- orthopyroxene zinc metasilicate: r²SCAN density 4.24 g/cc, energy relative to the most stable decomposition products 29 meV atom⁻¹, atomisation energy per atom 5.39 eV atom⁻¹ [measured: ZnSiO3 (amorphous): density = 3.86 g/cm³ (glass)]
- Ba2Ta5Nb9WO32 in P1, #1: r²SCAN density 7.19 g/cc, energy relative to the most stable decomposition products 25 meV atom⁻¹, atomisation energy per atom 7.00 eV atom⁻¹
- Cu3Se4 in Amm2, #38: r2SCAN+rVV10 density 5.94 g/cc, energy relative to the most stable decomposition products 84 meV atom⁻¹, atomisation energy per atom 3.40 eV atom⁻¹, total DOS at the Fermi energy 0.27 per eV per atom
- Mo2CS2 in R-3m, #166: r2SCAN+rVV10 density 6.09 g/cc, energy relative to the most stable decomposition products 85 meV atom⁻¹, atomisation energy per atom 5.76 eV atom⁻¹, total DOS at the Fermi energy 0.32 per eV per atom
- Cu2Nb4O11 in Cc, #9: r2SCAN+U density 5.31 g/cc
- Ca5La3Cu8O16 in P4/mmm, #123: r²SCAN density 5.77 g/cc, energy relative to the most stable decomposition products 53 meV atom⁻¹, atomisation energy per atom 5.24 eV atom⁻¹, total DOS at the Fermi energy 0.15 per eV per atom
- Y2Bi2Te3 in R-3m, #166: r2SCAN+D4 density 6.54 g/cc, energy relative to the most stable decomposition products 70 meV atom⁻¹, total DOS at the Fermi energy 0.234 per eV per atom
- AlBO3 (aluminum orthoborate) in Cmcm, #63: r²SCAN density 3.43 g/cc, energy relative to the most stable decomposition products 50 meV atom⁻¹, atomisation energy per atom 6.57 eV atom⁻¹
- BeWO4 (beryllium tungstate) in I-4, #82: r2SCAN+rVV10 density 3.96 g/cc, energy relative to the most stable decomposition products 99 meV atom⁻¹, atomisation energy per atom 6.39 eV atom⁻¹
- CsCaInS3 in Pnma, #62: vdW-DF3-opt2 density 3.74 g/cc, energy relative to the most stable decomposition products 54 meV atom⁻¹
- MgPdCu2AuBi in Cm, #8: r²SCAN density 10.81 g/cc, energy relative to the most stable decomposition products 140 meV atom⁻¹, atomisation energy per atom 3.37 eV atom⁻¹, total DOS at the Fermi energy 0.164 per eV per atom
- YZr5N4 in C2/m, #12: r²SCAN density 6.59 g/cc, energy relative to the most stable decomposition products 76 meV atom⁻¹, atomisation energy per atom 6.71 eV atom⁻¹, total DOS at the Fermi energy 0.37 per eV per atom
- SrTa2V2O11 in Cc, #9: r2SCAN+U density 5.11 g/cc, energy relative to the most stable decomposition products -5 meV atom⁻¹
- LiBiS2 in I41/amd, #141: r²SCAN density 5.38 g/cc, energy relative to the most stable decomposition products 12 meV atom⁻¹, atomisation energy per atom 3.28 eV atom⁻¹
- NaPtRhO4 in Pmmn: r²SCAN density 7.05 g/cc, atomisation energy per atom 4.43 eV atom⁻¹
- LiLuAl4C4 in P-3m1, #164: r²SCAN density 4.73 g/cc, energy relative to the most stable decomposition products 51 meV atom⁻¹, atomisation energy per atom 5.42 eV atom⁻¹
- RbLiNb2Se4 in P-3m1, #164: r2SCAN+rVV10 density 5.94 g/cc, energy relative to the most stable decomposition products 37 meV atom⁻¹, atomisation energy per atom 4.55 eV atom⁻¹
- LaBeSbO5 in C2/c, #15: r²SCAN density 5.97 g/cc, energy relative to the most stable decomposition products 53 meV atom⁻¹, atomisation energy per atom 5.69 eV atom⁻¹
- AgInS2 (silver indium sulfide) in P3m1, #156: r²SCAN density 5.49 g/cc, energy relative to the most stable decomposition products 30 meV atom⁻¹, atomisation energy per atom 3.34 eV atom⁻¹ [measured: AgInS2 (chalcopyrite, I-42d): density = 5 g/cm³ (low-temperature form)]
- K2YHf2O2N3 in R-3m: r²SCAN density 6.80 g/cc, energy relative to the most stable decomposition products 24 meV atom⁻¹, atomisation energy per atom 6.01 eV atom⁻¹
- Hf5N4 in I4/m, #87: r²SCAN density 13.64 g/cc, energy relative to the most stable decomposition products 42 meV atom⁻¹, atomisation energy per atom 7.43 eV atom⁻¹, total DOS at the Fermi energy 0.41 per eV per atom
- Y5Ga3 in I4/mcm, #140: r²SCAN density 5.24 g/cc, energy relative to the most stable decomposition products 10 meV atom⁻¹, atomisation energy per atom 4.24 eV atom⁻¹
- W2CuGaAl4 in Pmm2, #25: r²SCAN density 8.76 g/cc, energy relative to the most stable decomposition products 21 meV atom⁻¹, atomisation energy per atom 4.79 eV atom⁻¹, total DOS at the Fermi energy 0.07 per eV per atom
- Mg2CrTi2O8 in P21/c, #14: r2SCAN+U density 4.10 g/cc, energy relative to the most stable decomposition products 93 meV atom⁻¹